Computed values

Calculations on HgCd3Te4 in I-42m, no. 121 with HSE yield a calculated direct band gap of 1.15 eV. Experimentally, Cd0.75Hg0.25Te (alloy, F-43m) has an optical gap of 1.15 eV (film, electrodeposited as x = 0.72, annealed at 300 C with Hg loss, optical absorption). With r²SCAN, we obtain for a (210)-oriented surface of Ag5Ta4O12 in F-43m, no. 216 (remark: perhaps lowered by a distortion) a surface energy γ of 0.7 J/m². With r2SCAN+rVV10, we obtain for the neutral cadmium vacancy in CsCdAl2As3 in Ama2, no. 40 a ΔM_tot per vacancy of 0.45 μB. Calculations on HfNbTe4 in P2/m, no. 10 with r²SCAN (remark: the magnetic order is undecided) yield a site magnetic moment (max.) of 0.74 μB, a magnetization of 0.06 T, a modulus of the electron spin polarization P(EF) of 44 % and a ferromagnetic stabilization energy relative to the lowest competing magnetic order of 2 meV per magnetic atom. With r2SCAN+U, we obtain for Ba7CuFe8As16O44 in Pm, no. 6 a bulk modulus B0 of 63 GPa. Calculations on a (110)-oriented surface of YSc2CdN in P4/mmm, no. 123 with r²SCAN yield a surface energy γ of 1.5 J/m². With r²SCAN, we obtain for Zn2SnGeP4 in I-4, no. 82 a magnetic moment per atom of 0.0 μB per atom. Calculations on Al3TaN4 in P3m1, no. 156 with r²SCAN yield a modulus of rigidity (G) of 128 GPa and an elastic modulus of 324 GPa.